DFT results

Q: What does PBE give for the alpha-cristobalite silica (100) surface in P4<sub>1</sub>2<sub>1</sub>2, #92 (t<sub>film</sub> = 12.7 Å)?
A: The avg. NN distance r<sub>NN</sub> is 1.604 Å, the slab thickness between the outermost nuclei is 12.14 Å and the shortest interatomic distance is 1.538 Å.

Q: What does PBEsol give for the Al1 As2 In4 P3 (11-20) surface in R3m, #160 (t<sub>film</sub> = 4.2 Å)?
A: The avg. NN distance r<sub>NN</sub> is 2.458 Å, the slab thickness between the outermost nuclei is 2.873 Å and the shortest interatomic distance is 2.298 Å.